{"formula": "monoclinic hafnia", "case": "complex of a substitutional S impurity at the O site and a Cu interstitial defect (S_O–Cu_i), charge +2, spin 1/2, on the O site with 3 Hf at a mean 2.08 Å, about C1 symmetry, nucleus: O with 1 Cu at 1.91 Å and 3 Hf at 2.16 to 2.20 Å, 1.91 Å from the atom with the most spin", "xc": "DD-PBE0 on HSE06 geometries", "isotropic ¹⁷O hyperfine coupling a [MHz]": -46.8, "axial ¹⁷O hyperfine coupling b (A∥ = a + 2b) [MHz]": -19.5, "quadrupole coupling eQVzz/h of ¹⁷O [MHz]": -3.38, "net spin on the atom (in its Voronoi cell) [electrons]": 0.110}